| Crystal | Symmetry | System | Functional | Energy of cleavage [J/m²] |
|---|---|---|---|---|
| tantalum tin selenide TaSnSe4 | P2/m | 2D sheet, 1 ML | optB88-vdW | 0.38 |